Task: estimate the PBEsol + Landauer transport result for Si at the (10-13)[1-210] symmetric tilt grain boundary in hcp Ru (substituting for Ru, 2.25 solute atoms per nm²) (remark: the same calculation in r2SCAN missed its lab check on pure metals' clean boundaries; may not be converged).
Answer: added area-specific resistance vs. the undoped boundary 0.147 fΩ m², area-normalized resistance 0.467 fΩ m², ⟨R⟩, average electron reflection probability 45.0 % and Landauer conductance per unit area 0.9618 ×10¹⁵ S/m²

Task: estimate the r2SCAN + Landauer transport result for ruthenium at the Σ5 [001](310) symmetrical tilt grain boundary in fcc copper (solute in place of Cu, solute density per area 1.24 nm⁻²) (remark: this method missed its lab check on pure metals' clean boundaries; what a magnetic solute adds depends strongly on the functional; the functionals differ on the solute's moment; may not be converged).
Answer: added area-specific resistance vs. the undoped boundary 0.118 fΩ m², area-normalized resistance 0.271 fΩ m², ⟨R⟩, average electron reflection probability 23.6 % and Landauer conductance per unit area 0.8736 ×10¹⁵ S/m²

Q: What does r2SCAN + Landauer transport give for the aluminum-containing Σ = 7 (321)[1̄11] symmetrical tilt boundary in body-centred cubic Mo (solute in place of Mo, solute density per area 2.69 nm⁻²) (remark: this method missed its lab check on pure metals' clean boundaries; may not be converged)?
A: The added area-specific resistance vs. the undoped boundary is 0.308 fΩ m², the area-normalized resistance is 1.07 fΩ m², the ⟨R⟩, average electron reflection probability is 56.1 % and the Landauer conductance per unit area is 0.5222 ×10¹⁵ S/m².

Task: estimate the r2SCAN + Landauer transport result for interstitial O at the Σ5 (310)[001] symmetric tilt grain boundary in CsCl-type RuAl (1.18 solute atoms per nm²) (remark: this method missed its lab check on pure metals' clean boundaries; may not be converged).
Answer: added area-specific resistance vs. the undoped boundary 0.31 fΩ m², area-normalized resistance 2.70 fΩ m², ⟨R⟩, average electron reflection probability 77.9 % and Landauer conductance per unit area 0.2890 ×10¹⁵ S/m²

Q: What does r2SCAN + Landauer transport give for Ta substituting for Si at the (011) twin boundary in C54 TiSi2 (0.88 solute atoms per nm², with a the shortest axis and c the longest) (remark: this method missed its lab check on pure metals' clean boundaries; may not be converged)?
A: The added area-specific resistance vs. the undoped boundary is 0.272 fΩ m², the area-normalized resistance is 1.10 fΩ m², the ⟨R⟩, average electron reflection probability is 40.2 % and the Landauer conductance per unit area is 0.3659 ×10¹⁵ S/m².

Task: estimate the PBEsol + Landauer transport result for chlorine replacing nickel at a Σ9 (221)/[11̄0] symmetrical tilt grain boundary in NiAl with the CsCl structure (GB solute coverage = 1.35 atoms nm⁻²) (remark: the same calculation in r2SCAN missed its lab check on pure metals' clean boundaries; a lower structure may exist; may not be converged).
Answer: added area-specific resistance vs. the undoped boundary 0.1 fΩ m², area-normalized resistance 1.16 fΩ m², ⟨R⟩, average electron reflection probability 55.2 % and Landauer conductance per unit area 0.4764 ×10¹⁵ S/m²

Task: estimate the PBEsol + Landauer transport result for molybdenum at the Σ5 [001](210) symmetrical tilt grain boundary in fcc rhodium (solute in place of Rh, solute density per area 1.24 nm⁻²) (remark: the same calculation in r2SCAN missed its lab check on pure metals' clean boundaries; may not be converged).
Answer: added area-specific resistance vs. the undoped boundary 0.047 fΩ m², area-normalized resistance 0.365 fΩ m², ⟨R⟩, average electron reflection probability 46.1 % and Landauer conductance per unit area 1.263 ×10¹⁵ S/m²

Q: What does LAK + Landauer transport give for W at the Σ5 (210)[001] symmetric tilt grain boundary in fcc Ir (substituting for Ir, 3.03 solute atoms per nm²) (remark: the same calculation in r2SCAN missed its lab check on pure metals' clean boundaries; may not be converged)?
A: The added area-specific resistance vs. the undoped boundary is 0.215 fΩ m², the area-normalized resistance is 0.700 fΩ m², the ⟨R⟩, average electron reflection probability is 58.5 % and the Landauer conductance per unit area is 0.8363 ×10¹⁵ S/m².

Task: estimate the LAK + Landauer transport result for Cl at the asymmetric 60° grain boundary (-9 3 4)/(-5 -1 20) in C11b MoSi2 (lowest-energy solute arrangement identified, 3.32 per nm²) (remark: the same calculation in r2SCAN missed its lab check on pure metals' clean boundaries; the solute changed the boundary's structure; a lower structure may exist; sensitive to the cell, as the crystal has few channels; may not be converged).
Answer: added area-specific resistance vs. the undoped boundary 10.3 fΩ m², area-normalized resistance 36.5 fΩ m², average electron reflection coefficient, incident from the (9̄ 3 4) grain 79.1 %, average electron reflection coefficient, incident from the (5̄ 1̄ 20) grain 81.7 % and Landauer conductance per unit area 0.02206 ×10¹⁵ S/m²